DFT results

With r2SCAN+rVV10, we obtain for cubic Bi4La3Pd3 (space group I-43d) a density ρ of 9.95 g/cm3, a ΔE vs. competing phases of 14 meV/atom, a cohesion energy of 4.59 eV atom⁻¹ and a DOS(EF) of 0.70 per eV per atom.